HSE06 ΔSCF on r2SCAN+rVV10 geometries predicts that a surface Ti atom (bonded to 4 O, and to 2 O of the adsorbate; 1.4 Å below the adsorbate-free surface's top heavy atom) beside the adsorbed product of the step OH* + H2O2 → OOH* + H2O on hydroxylated anatase TiO$_{2}$(001) surface (4.7 terminal OH/nm²) (at a coverage of 0.78/nm²) (remark: the real surface's full reconstruction is left out; its calibration, in a metal, may not carry over; the product may have lower forms; less sure for a transition metal in a compound) has a core-level Ti 2p3/2 binding energy (from the vacuum level of the adsorbate-free surface, calibrated to one measured line) of 463.36 eV.